Crystal & Space group & Case & Functional & Remark & ¹⁹⁵Pt dipolar hyperfine constant A$_{dip}$ (A$_∥$ = A$_{iso}$ + 2A_dip) [MHz] \\
\hline
C & Fd-3m & Pt on C's site, charge +1, spin 1/2, about C3v symmetry, nucleus: Pt with 7 C at 1.86 to 2.52 Å, part of the defect, 1.86 Å from the atom with the most spin & r2SCAN on HSE06 geometries & transition-metal guests' couplings missed their lab check; the orbital term is left out, and may be large; in a test radical the isotropic part was over 25% off the all-electron value & 563 \\
ordered Hf$_{0.5}$Zr$_{0.5}$O$_2$ & Pc & substitutional Pt impurity at the Hf site (PtHf), polar orthorhombic phase, Hf and Zr in alternate (001) planes, charge -3, spin 1/2, about C1 symmetry, nucleus: Pt with 3 O at 2.00 to 2.26 Å, 1 Zr at 2.77 Å and 1 Hf at 2.94 Å, part of the defect and with the most spin & DD-PBE0 on HSE06 geometries & transition-metal guests' couplings missed their lab check; this charge is never the stable one; the orbital term is left out, and may be large & -214 \\